r²SCAN+rVV10 gives HCl on GaN(0001) terminated by a 3:1 mix of NH2 and NH3 on the top Ga atoms (molecularly adsorbed at 0.95 per nm²) (remark: the slab has an unscreened polarization field; at best metastable, as a reacted form is lower in r2SCAN+rVV10) a shortest nonbonded Cl···N distance between adsorbate Cl and surface N of 3.18 Å and a largest Δr(Cl–H) upon adsorption of 0.004 Å.